First-principles data

| formula | case | theory | remark | result |
|---|---|---|---|---|
| reaction CF3COF(g) + e⁻ → CF3CO⁺(g) + F(g) + 2e⁻ | parent molecule: trifluoroacetyl fluoride | r²SCAN-D4//ωB97X-D3(BJ) | - | thermochemical threshold energy at 0 K 13.79 eV |
| amorphous In-Zn-O with In:Zn = 1:3 | O atom (neighbours Zn at 1.98 Å (which has 4 O), Zn at 2.00 Å (4 O), Zn at 2.06 Å (4 O), Zn at 2.09 Å (4 O)), defect-free, quenched sample 1, 1 eV broadening, energy scale calibrated to ZnO's measured peak | r²SCAN with a full core hole | such values missed their lab check; a learned potential made the glass | onset of the O K-edge absorption (where the cross-section reaches 0.25 Mb) 532.03 eV; centroid of the O K-edge absorption (over 528 to 548 eV) 538.34 eV; peak energy of the O K-edge absorption (1st of 3 peaks) 534.2 eV; peak energy of the O K-edge absorption (2nd of 3 peaks) 539.0 eV; peak energy of the O K-edge absorption (3rd of 3 peaks) 543.6 eV |